We ran r2SCAN meta-GGA on WC (space group P-6m2) and found that its average Bader charge of W is 1.49 e and its average Bader charge of C is -1.49 e.